First-principles data

DFT (r2SCAN) run on Ca₃Al₂P₄ [C2/c] finished: E_f = -1.19 eV per atom